Compound & Case & Theory & Isotropic ¹⁴N hyperfine coupling a [MHz] & Axial ¹⁴N hyperfine coupling b (A∥ = a + 2b) [MHz] & Quadrupole coupling eQVzz/h of ¹⁴N [MHz] & Field-gradient asymmetry η & Net spin on the atom (in its Voronoi cell) [electrons] & Net s spin on the atom (in its PAW sphere) [electrons] \\
\hline
aluminum nitride & Sb-on-N substitution, charge +2, spin 1, about Cs symmetry, nucleus: N with 4 Al at 1.87 to 1.91 Å, 2.99 Å from the atom with the most spin, mean of 2 alike & HSE06 & 9.31 & 3.07 & -0.40 & 0.24 & 0.119 & 0.008 \\